the gas-phase reaction LaMe3 + H2O → LaMe2(OH) + CH4 | r²SCAN-D4//PBE0-D3(BJ) (remark: not checked against measurements) | ΔH_298K for the reaction: -199.6 kJ/mol
gaseous WCl2Br3, name: tribromodichlorotungsten | ωB97M-V//ωB97X-D3(BJ) | proportion of W 5d character in the vertically ionised molecular orbital: 62 % | proportion of Br 4p character in the vertically ionised molecular orbital: 25 % | proportion of Cl 3p character in the vertically ionised molecular orbital: 10 % | rms radius of the hole orbital for vertical ionization: 1.8 Å
H at an interstitial site in amorphous In-Ga-Zn oxide (In:Ga:Zn = 2:2:1 at. ratio), in charge state -1, bonded as H–O(In)3 with O–In distances 2.12, 2.25, 2.43 Å, next O 2.14 Å from H | r2SCAN (remark: a learned potential made the glass; this method's wavenumbers just missed their lab check) | ω(O-H), harmonic stretch: 3645 cm^-1 | O–H bond length: 0.969 Å | Bader atomic charge of H: 0.59 e
gas-phase reaction BiH2(NH2) → BiH + NH3 | ωB97M-V//PBE0-D3(BJ) (remark: not checked against measurements; the products need a change of spin) | enthalpy of activation, ΔH‡, at T = 298 K for one step: 157.1 kJ/mol | ΔG‡ (298 K, 1 bar), one step: 156 kJ/mol | ΔG‡ (500 K, 1 bar), one step: 156 kJ/mol | ΔG‡ (700 K, 1 bar), one step: 156 kJ/mol
amorphous InGaZnO4 (cooled at 270 K/ps), O atom (bonded to 2 In and 1 Ga; 3.37 Å from the defect) at interstitial H (charge +1; as a hydroxyl; nearest metals Ga at 2.4 Å, Ga at 2.6 Å, In at 2.7 Å, In at 2.8 Å and Ga at 2.9 Å) | r2SCAN (remark: not checked against measurements; a learned potential made the glass; without the cell's charged background, about 0.2 eV higher per unit of positive charge; with the core hole its sign may differ) | O 1s XPS binding energy shift (initial-state approximation) referenced to the mean of all O sites in the defect-free film: -0.22 eV | defect-induced initial-state shift in the O 1s binding energy of the same atom: 0.09 eV
bare Cu(111), reaction Hf(OtBu)4 → Hf(OtBu)3* + OtBu* (Hf(OtBu)4 = tetrakis(tert-butoxo)hafnium) at a full inhibitor layer of butanethiol (bound by BuSH → C4H9S* + ½ H2; 6.1 per nm²), 1.48 nm² cell | r²SCAN+rVV10 (remark: a surface atom is drawn up, over an unknown barrier; an inhibitor lifts off the surface, over an unknown barrier; an unconfirmed saddle; includes a rearrangement of the surface; the inhibitors move aside, over an unknown barrier) | Hf–O distance between the reacting atoms in the transition state: 3.00 Å | Hf–Cu distance between the reacting atoms in the transition state: 2.70 Å | O–Cu distance between the reacting atoms in the transition state: 1.79 Å
pristine CoSi2(111) terminated by a complete Si–Co–Si triple layer, C atom (in C2H3O; bonded to 3 H and C) of reacted acetic acid (split into C2H3O (on Co and Si) and OH (on Si)), adsorbate coverage of 0.91 per nm² | r²SCAN ΔSCF on r²SCAN+rVV10 geometries (remark: its lab check passed, but had no case like this; other products may be lower) | Fermi-referenced C 1s XPS binding energy calibrated to a single measured peak: 284.35 eV
(2×1)-reconstructed silicon (100) surface with one chlorine atom bonded to each dimer atom, one impact of a neutral 50 eV Ar atom, incident at 75° from the normal, on a line that passes 1.52 Å from Cl 1.9 Å above the top and 0.90 Å from Cl 1.9 Å above the top, slab at 0 K, depths below the host's highest atom, negative above it | r²SCAN molecular dynamics (remark: one trajectory, not a mean) | ΔE_pot(t = 25.9 fs): 0.25 eV | ΔE_pot(t = 30.1 fs): 0.28 eV | ΔE_pot(t = 51.1 fs): 1.70 eV | ΔE_pot(t = 58 fs): 6.02 eV | ΔE_pot(t = 68.8 fs): 2.53 eV | ΔE_pot(t = 96.5 fs): 3.80 eV
amorphous In-Ga-Zn oxide (In:Ga:Zn = 1:4:1), In atom (bonded to 6 O at 2.07 to 2.33 Å), defect-free, quenched sample 1 | r²SCAN with semicore states (remark: such values missed their lab check, which had only other elements; a learned potential made the glass) | ¹¹⁵In NMR quadrupolar coupling parameter C_Q: 222 MHz
wurtzite AlN (P63mc), La on Al's site, neutral, averaged over directions | PBEsol (partly with r²SCAN force constants) + T-matrix and Boltzmann transport (remark: the same calculation in r2SCAN missed its lab check; from a small supercell, whose images affect the defect strongly) | number density of defects degrading the 300 K lattice thermal conductivity by 10%: 1.6e+18 cm^-3 | number density of defects degrading the 300 K lattice thermal conductivity by 50%: 3.5e+19 cm^-3
gaseous CHF=CF, name: 1,2-difluorovinyl radical | PBE0-D3(BJ)//ωB97X-D3(BJ) (remark: not checked against measurements) | IP_vert: 10.42 eV | EA (vertical): 1.12 eV | anion vertical detachment energy: 2.51 eV
Br atom elimination from SnH2Br upon gas-phase electron capture to leave the SnH2⁻ anion | r²SCAN-D4//ωB97X-D3(BJ) (remark: not checked against measurements) | thermochemical threshold E_th(0 K): 1.21 eV
cubic diamond (C), F_i diffusion, path: the lowest for long-range travel, charge +1 | HSE06 (remark: a change of spin could lower the barrier; the same calculation in r2SCAN missed its lab check) | ΔP_min, lowest principal value of the transition-state elastic dipole tensor less the orientational average of the ground-state one (P > 0 for expansion): -16.5 eV | intermediate principal component of the activation elastic dipole, saddle point minus orientation-averaged ground state (positive if it expands the crystal): 11.7 eV | maximum eigenvalue of the elastic dipole difference P_saddle − ⟨P_gs⟩, with ⟨ ⟩ the average over orientations (positive = expansive): 18.6 eV
thermal ALD cycle MoCl5 / purge / NH3 / purge for Mo on Mo(110), doses: 10 Pa for 2 s then 100 Pa for 10 s, with 5 s purges | a mean-field microkinetic model on r²SCAN+rVV10//rev-vdW-DF2 (worse than guessing on published processes) (remark: this model missed its lab check; no growth of Mo, with solid MoCl2 favoured; that may be false, as this functional puts deposition too far uphill) | net Mo GPC at 100 °C: 0.00 atoms/nm² | net Mo GPC at 200 °C: 0.00 atoms/nm² | net Mo GPC at 300 °C: 0.00 atoms/nm²
bare (110) face of RuAl, surface Al atom (bonded to 6 Ru and 3 Al, and to C and Mo of the adsorbate; 0.1 Å below the adsorbate-free surface's top heavy atom) beside reacted Mo(CO)6 (split into C5MoO5 (on Al and Ru) and CO (on Al and Ru)), adsorbate coverage of 1.00 per nm² | r²SCAN ΔSCF on r²SCAN+rVV10 geometries (remark: its lab check passed, but had no case like this; other products may be lower) | Al 2p3/2 CLS relative to the substrate component: 0.71 eV | Al 2p3/2 CLS in the initial-state approximation, relative to the substrate peak: 0.73 eV | Al 2p3/2 core-level shift from the substrate line (final-state part only): -0.02 eV
clean Ge(001)-(2×1) surface, reaction SiH2Cl2(g) → SiHCl2* + H* (dissociative adsorption) at neighbouring atoms of two dimers in one row (bare Ge and bare Ge), 2.56 nm² simulation cell | transition-state theory on r²SCAN+rVV10 (remark: this method missed its lab check on barriers) | log10 of the rate in s⁻¹ per unoccupied site for gas-phase reactant at 1 Torr crossing the barrier at 300 °C: 1.0 | log10 of the rate in s⁻¹ per unoccupied site for gas-phase reactant at 1 Torr crossing the barrier at 400 °C: 1.0 | log10 of the rate in s⁻¹ per unoccupied site for gas-phase reactant at 1 Torr crossing the barrier at 500 °C: 1.1 | log10 of the rate constant in s⁻¹ from the adsorbed state at 300 °C: 8.0 | log10 of the rate constant in s⁻¹ from the adsorbed state at 400 °C: 8.6 | log10 of the rate constant in s⁻¹ from the adsorbed state at 500 °C: 9.1
amorphous 1:3:6 indium-gallium-zinc oxide, O atom (of a hydroxyl; neighbours Ga at 1.99 Å (which has 4 O), Zn at 2.03 Å (4 O), Zn at 2.15 Å (4 O); H at 0.969 Å; 0.97 Å from the defect) at interstitial H (charge +1; as a hydroxyl; nearest metals Ga at 2.4 Å, Zn at 2.4 Å, Zn at 2.6 Å, Ga at 3.2 Å and Zn at 3.4 Å) | HSE06 on r²SCAN geometries (remark: such values missed their lab check; a learned potential made the glass) | C_Q (e²qQ/h) of ¹⁷O: -6.30 MHz | electric-field-gradient (EFG) asymmetry η: 0.38
LaRhZn (Pnma, no. 62), r2SCAN-relaxed structure, b < a < c | PBEsol | ballistic-limit conductance per cross-sectional area, current crossing the (111) plane: 0.368 ×10¹⁵ S/m²
amorphous 4:2:3 indium-gallium-zinc oxide, O atom (bonded to 2 In and 2 Zn; 3.26 Å from the defect) at an O vacancy holding one H (charge +1; as H on metal; the missing O was bonded to 2 In and 2 Zn; nearest metals In at 2.0 Å, Zn at 2.2 Å, In at 2.3 Å, Zn at 2.6 Å and In at 3.4 Å) | LAK on r²SCAN geometries (remark: such values missed their lab check; a learned potential made the glass; the sign means little, as η is near 1) | C_Q (e²qQ/h) of ¹⁷O: -0.81 MHz
amorphous 3:2:1 indium-gallium-zinc oxide, O atom (bonded to 1 In, 1 Ga and 1 Zn; to 2 In, 1 Ga and 1 Zn without the defect; 2.85 Å from the defect) at an O vacancy (charge 0; the missing O was bonded to 3 In and 1 Ga; nearest metals In at 1.4 Å, Ga at 2.1 Å, In at 2.3 Å, In at 2.6 Å and Zn at 3.3 Å) | r2SCAN (remark: such values missed their lab check; a learned potential made the glass; it may ionize in a larger cell; the sign means little, as η is near 1) | C_Q (e²qQ/h) of ¹⁷O: -4.23 MHz | electric-field-gradient (EFG) asymmetry η: 1
dried a-SiO2 with strained, exposed Si atoms and 1.4 free OH groups per nm², C atom (bonded to 3 H and C; one of 2 alike) of intact adsorbed acetylacetone (enol), adsorbate coverage of 0.69 per nm² | PBEsol ΔSCF on r²SCAN+rVV10 geometries (remark: its lab check passed, but had no case like this; one small patch, and a learned potential made the glass; the surface is metastable, as it has a lower form; at best metastable, as a reacted form is lower) | C 1s BE (vs. E_vac of the adsorbate-free surface, one-point calibration to experiment): 291.25 eV
Pd_5 adsorbed on pristine β-Mo2N(001), lowest-energy structure found, unreacted with the surface | r²SCAN+rVV10 (remark: this method missed its lab check; the slab's magnetism may be an artefact) | energy gain per atom on clustering of isolated adatoms (positive if clustering is favorable): 0.08 eV | ΔE for detaching one adatom to infinite separation on the surface: 0.52 eV | cohesive energy per atom of the adsorbed cluster, including its bonding to the surface, vs. free atoms (positive = bound): 4.47 eV
β-Si3N4 (P6_3/m, no. 176), defect pair of a C dopant on a Si site and a P dopant on a Si site, charge +1, Cs symmetry, atom: the defect's P, with 4 N as neighbours | r2SCAN | highest single-atom vibrational wavenumber with all other atoms frozen: 743 cm^-1 | single-atom vibrational frequency along the axis of intermediate stiffness with all other atoms frozen: 598 cm^-1 | single-atom vibrational frequency in the softest direction with all other atoms frozen: 574 cm^-1
Ta (Im-3m, no. 229), substrate-free layer, 1.15 nm thick, parallel to the (111) plane, thickness of 12 atomic planes | PBEsol on rescaled r²SCAN geometries (remark: functionals differ widely on its moments) | largest local magnetic moment on any atom: 0.00 μ_B
gaseous CH3C(O)CHCO, 10 Pa in 100 Pa N2 | unimolecular rate theory on ωB97M-V//PBE0-D3(BJ) (remark: this method missed its lab check on main-group rates; faster routes may be missing; the fastest channel needs a change of spin, so may be far slower; a ground state's spin is unsure) | common logarithm of the upper bound to the total one-step unimolecular thermal decomposition rate in s⁻¹ at 100 °C: -26.1 | common logarithm of the upper bound to the total one-step unimolecular thermal decomposition rate in s⁻¹ at 200 °C: -16.7 | common logarithm of the upper bound to the total one-step unimolecular thermal decomposition rate in s⁻¹ at 300 °C: -10.6 | common logarithm of the upper bound to the total one-step unimolecular thermal decomposition rate in s⁻¹ at 400 °C: -6.3 | minimum possible temperature for the overall single-step unimolecular decomposition rate to reach 0.01 s⁻¹: 550 °C
Ir (Fm-3m, no. 225), slip by 1/6[11-2] on the (111) plane, stretched by 3% perpendicular to the plane, with the work term for that constant stress included | RPBE on r²SCAN geometries (remark: not checked against measurements) | unstable stacking energy, atoms relaxed only perpendicular to the fault plane: 482 mJ/m² | GSFE at full slip (normal relaxation only): 314 mJ/m²
OH-terminated amorphous Al2O3 (7.2 OH nm⁻²), Cl atom (bonded to Al; accepting 2 H bonds from O) of intact adsorbed AlMe2Cl, adsorbate coverage of 0.90 per nm² | r²SCAN ΔSCF on r²SCAN+rVV10 geometries (remark: its lab check passed, but had no case like this; one small patch, and a learned potential made the glass; the surface is metastable, as it has a lower form; a bond of the surface opens) | Cl 2p3/2 BE (vs. E_vac of the adsorbate-free surface, one-point calibration to experiment): 203.98 eV
In-doped wurtzite GaN with In on 8.33% of cation sites, (0001) film, ε_xx = ε_yy = -1%, single SQS cell (Ga44In4N48) | PBEsol (remark: the same calculation in r2SCAN+rVV10 missed its lab check) | ion-clamped dielectric constant perpendicular to c: 5.96 | extraordinary component of the high-frequency dielectric tensor, E ∥ c: 6.24
gas-phase reaction TiF4 + HCl → TiClF3 + HF | ωB97M-V//ωB97X-D3(BJ) (remark: this method missed its lab check on activation energies) | ΔH‡(298 K) relative to separated reactants on the singlet surface: 50.6 kJ/mol
aqueous-phase scission of the silicon–oxygen bond in Si(OH)3-OSi(OH)3 (a molecular model for SiO2) by the HF2⁻ ion, 3 extra explicit H2O, [etchant] = 1 M, associative alternative to the lowest pathway found | ωB97M-V/SMD//B3LYP-D4 (remark: this method missed its lab check) | free energy of activation ΔG_act (25 °C, max. rise from reactants or any prior minimum): 46.9 kJ/mol
amorphous 1:1:4 indium-gallium-zinc oxide, O atom (bonded to 1 In, 1 Ga and 1 Zn; 3.34 Å from the defect) at an O vacancy holding one H (charge +1; as H on metal; the missing O was bonded to 1 In and 2 Zn; nearest metals Zn at 1.8 Å, In at 2.0 Å, Zn at 3.0 Å, Zn at 3.1 Å and Ga at 3.1 Å) | HSE06 on r²SCAN geometries (remark: such values missed their lab check; a learned potential made the glass) | C_Q (e²qQ/h) of ¹⁷O: 4.97 MHz
Ru(0001) with a quarter monolayer of atomic oxygen adsorbed at hcp hollows in a (2×2) arrangement, N atom (in C2H6N; bonded to 2 C, and to 2 Ru of the surface) of the adsorbed product of the step Hf(NMe2)4 → Hf(NMe2)3* + NMe2*, adsorbate coverage of 0.99 per nm² | PBEsol ΔSCF on r²SCAN+rVV10 geometries (remark: its lab check passed, but had no case like this; the product may have lower forms) | Fermi-referenced N 1s XPS binding energy calibrated to a single measured peak: 398.82 eV